monoclinic TiSnSe<sub>4</sub> (No. 11), In<sub>Sn</sub>, doped with 16.7% indium by DFT-LDA => mean density of states in a window of roughly ±0.4 eV centred on E<sub>F</sub> 0.329 states/eV per atom
monoclinic AlB<sub>5</sub>As<sub>6</sub> (No. 6), neutral Vac<sub>As</sub> (site 4 of 6), 24 atoms per supercell, pure elements as reference by PBE+D3 (remark: doubtful: it includes the strain energy of another functional's geometry) => ΔE<sub>f</sub> 1.9 eV
tetragonal Y<sub>2</sub>O<sub>2</sub>Te (yttrium oxytelluride) (No. 139), (100)-oriented surface, 3.9 Å thin film by HSE06 hybrid DFT => ionization potential (IP) 5.0 eV
KRb2AgCr2O8 (P-3m1) by GGA-PBE (remark: doubtful) => hole conductivity effective mass (directional harmonic mean) 5.284 mₑ
cubic PtNiSi (No. 216) by GGA-PBEsol => atomic volume 14 Å^3/atom
monoclinic ordered W<sub>0.25</sub>Mo<sub>0.75</sub>S<sub>1.25</sub>Se<sub>0.75</sub> (No. 6), Bi<sub>Se</sub> (next to 3 Mo), 1 of 6 replaced by r2SCAN+D3(BJ)-ATM (remark: doubtful: it includes the strain energy of another functional's geometry) => substitution energy E<sub>sub</sub> 2.2 eV
monoclinic ordered Rb<sub>0.25</sub>Na<sub>0.75</sub>LiO (No. 6) by GGA-PBEsol => atomic volume 12 Å^3/atom
triclinic Sn<sub>3</sub>Se<sub>4</sub>S<sub>2</sub> (No. 2) by SevenNet-0+D3(BJ) (machine-learned potential) (remark: without LO-TO splitting) => top zone-centre optical mode 256 cm-1
HfTa2C3 (I4/mmm), Mo substituting for Hf, 1 in 5 by r2SCAN meta-GGA => mean density of states in a window of roughly ±0.4 eV centred on E<sub>F</sub> 0.288 states/eV per atom
B2NP (P3m1), neutral P-on-B antisite (3-fold site), 36-atom cell, from the pure elements by GGA-PBE => ΔE<sub>f</sub> 2.7 eV
1T-FeCl2 (P-3m1), sheet, 1 layer by DFT-LDA => cleavage energy E<sub>cl</sub> 0.2 J/m²
Li4Cl3Br (R-3m), (11-20) surface, 5.6 Å film by GGA-PBE => EA 1.9 eV